wurtzite MgO (P6₃mc) / r²SCAN / enthalpy of formation -2.86 eV atom⁻¹; vs expt.: MgO (Fm-3m): formation enthalpy -601.6 kJ/mol (298 K, microcrystal)
monoclinic RbUO₂(AsO₄) (C2/c) / r²SCAN / enthalpy of formation -2.43 eV atom⁻¹